DFT results

Zn2SnO4 (P4122) with H on 3.12% of the O sites (1.5×10²¹ cm⁻³) (periodic array of neutral dopants, site beside 3 Zn and 1 Sn, at the undoped r2SCAN lattice, site symmetry 1, no spin-orbit coupling) was studied in r2SCAN (remark: not checked against measurements), where its Fermi energy measured from the bottom of the conduction band for rigid filling of the undoped host bands with as many electrons equals 1.380 eV and its density of states at the Fermi energy for a rigid-band model of the pristine host with equal electron density equals 2.2e+21 per eV per cm³. An ordered monolayer of the sulfonic acid C10H5F17O3S (R-SO3H → RSO3* + ½ H2, R = 1H,1H,2H,2H-perfluorodecyl) on bare Ta(110) (2.61 molecules per nm², 1 per cell) was studied in optB88-vdW on rev-vdW-DF2 geometries (remark: not checked against measurements; noisy by about 0.05 eV), where its substrate workfunction (WF) before SAM deposition equals 4.99 eV. an isolated slab with 6 metal-atom layers built from bulk P21/c Hf<sub>0.5</sub>Zr<sub>0.5</sub>O<sub>2</sub> in the (001) orientation (Hf and Zr in alternate planes, 2×1 cell, bare, doped with 2 Y for Hf and 1 O vacancy per 53 Å² cell, dopants in the middle layers) was studied in one-shot HSE06 on r²SCAN+rVV10 orbitals and geometries (remark: not checked against measurements; the k-mesh can miss a band edge), where its IE at the face with the higher vacuum level in the undoped film equals 8.73 eV, its IE at the face with the lower vacuum level in the undoped film equals 8.11 eV, its electron affinity at the face with the higher pre-doping vacuum level equals 3.53 eV, its χ at the face whose vacuum level was lower before doping equals 2.91 eV and its theoretical E<sub>gap</sub> (counting any surface states) equals 5.20 eV. A C atom (bonded to 2 H, C and S) of intact adsorbed EtSH on pristine GaN (10-10) facet (coverage 1.01 per nm²) was studied in PBEsol ΔSCF on r²SCAN+rVV10 geometries (remark: its lab check passed, but had no case like this; at best metastable, as a reacted form is lower), where its C 1s core ionization energy (relative to the vacuum level of the surface with no adsorbate, calibrated using one experimental peak) equals 291.04 eV. Within r²SCAN+rVV10, the reaction O-Ti(C5H5)(NMe2)2* + H2O → O-Ti(C5H5)(NMe2)(OH)* + HNMe2 (co-reactant's ligand exchange; following O-H* + TiCp(NMe2)3 → O-Ti(C5H5)(NMe2)2* + HNMe2; the grafted Ti is bonded to one O of the surface) on SiO<sub>2</sub>(101) (α-cristobalite, 4.9 single silanols/nm²) (1.63 nm² cell) is found to have a Hirshfeld net atomic charge of the reacting nitrogen in the activated complex of -0.21 e, a top of the slab's occupied states referenced to vacuum after the step once any gaseous product has left of -5.44 eV, a lowest unoccupied energy level of the product slab with respect to vacuum, without any gaseous by-product of -2.47 eV and an outward dipole of the supercell after the reaction and removal of any gaseous by-product, minus that of the pre-reaction surface of -0.08 e Å. Within rev-vdW-DF2, the band of the symmetric Ge-H stretch of GeH2 bonded to Ge (one mode per cell) at the reacting site after the step Ge2H6(g) → Ge2H5* + H* (at neighbouring atoms of two dimers in one row (bare Si and bare Ge)) on clean (2 × 1) Si(001) surface (2.4 nm² cell) (remark: the product may have lower forms) is found to have an average bond length for the stretching mode of 1.539 Å. Within HSE06, Y<sub>Zr</sub>-La<sub>Zr</sub> in zircon-type ZrSiO<sub>4</sub> (charge 0, spin 1, about C1 symmetry, nucleus: O with 1 Si at 1.65 Å and 2 Zr at 2.12 to 2.89 Å, with the most spin) (remark: the defect's images may have set the spin's place) is found to have a PAW-sphere p spin population of the atom of 0.495 electrons. Within rev-vdW-DF2, the reaction Al(C2H5)2* + Ti(CH3)Cl3* → Al(C2H5)2Cl* + Ti(CH3)Cl2* on Al-terminated Al3Ti(110) (remark: this method puts whole depositions too far uphill) is found to have a reaction energy for separately adsorbed reactants and products of 0.38 eV. An ordered monolayer of the amine C4H11N (R-NH2 → RNH2*, R = butyl) on Ti(0001) (clean surface) (4.49 molecules per nm², 1 per cell) was studied in BEEF-vdW on rev-vdW-DF2 geometries (remark: this kind of calculation missed its lab check; r2SCAN+rVV10's magnetism here may be an artefact; such changes were mostly too negative; without spin, though the layer may be magnetic), where its ΔΦ equals -2.58 eV. the wet chemical oxidation of the Ga-P bond in GaP (cluster model Ga(OH)<sub>2</sub>(H<sub>2</sub>O)-PH<sub>2</sub>) by aqueous H<sub>2</sub>O<sub>2</sub> (2 further explicit waters, etchant at 1 mol/L, multistep oxidation) was studied in PBE0-D3(BJ)/SMD//B3LYP-D4 (remark: this method missed its lab check; includes the metal's uptake of water; the metal may hold too few waters), where its G<sub>rel</sub> of the reactant complex (RC) at 25 °C, with the infinitely separated reactants set to zero equals -10.8 kJ/mol, its G<sub>rel</sub> of the 1st TS (Ga–O formation with 2-fold H transfer, 25 °C, separated reactants as reference) equals 37.7 kJ/mol, its Gibbs free energy of the first intermediate (bond intact, new non-water ligand on the metal) relative to the separated reactants at 25 °C equals -2.5 kJ/mol, its Gibbs free energy change from the isolated reactants to the second transition state (involving 2 H transfers) at 25 °C equals 51.3 kJ/mol, its free energy of intermediate 2, with the bond unbroken and a new non-aqua ligand on the metal centre, relative to the isolated reactants at 25 °C equals 20.8 kJ/mol and its G<sub>rel</sub>(TS3) referenced to separated reactants, P-O bond making, Ga-P and O-O bond breaking plus H transfer, 25 °C equals 71.2 kJ/mol. The band of the rock of NH2 bonded to two Hf (3 modes per cell) at the reacting site before the step N-H* + HfCl4 → N-HfCl3* + HCl on aminated m-HfO<sub>2</sub>(001) carrying 3.8 μ2-NH<sub>2</sub> and 3.8 μ2-OH per nm² (1.1 nm² cell) was studied in r²SCAN+rVV10 (remark: such values missed their lab check in r2SCAN+rVV10), where its harmonic wave number of the lowest-energy mode in the band equals 581 1/cm and its highest harmonic frequency in the band equals 586 1/cm. H<sub>i</sub>-C<sub>B</sub> in BN (boron nitride) [F-43m, No. 216] (charge -1, spin 1/2, about Cs symmetry, nucleus: B with 4 N at 1.49 to 1.59 Å, 2.38 Å from the atom with the most spin) was studied in HSE06 (remark: this charge is never the stable one), where its C<sub>Q</sub>(¹¹B) equals -0.95 MHz, its asymmetry parameter η equals 0.17, its ∫(ρ↑ − ρ↓) dV over the atom's Voronoi cell equals 0.004 electrons, its site-projected net spin of s character (PAW sphere) equals 0.001 electrons and its PAW-sphere p spin population of the atom equals -0.005 electrons.